[PBEsol on HSE06 geometries] bixbyite Y2O3, Zr_Y-H_i, charge -1, spin 1/2, on the Y site with 6 O at a mean 2.28 Å, about C1 symmetry, nucleus: Y with 6 O at 2.25 to 2.36 Å, 3.78 Å from the atom with the most spin (remark: hardly checked against measurements for such a metal; the isotropic part lacks core polarization): isotropic ⁸⁹Y hyperfine coupling a = -6.05 MHz, axial ⁸⁹Y hyperfine coupling b (A∥ = a + 2b) = -1.43 MHz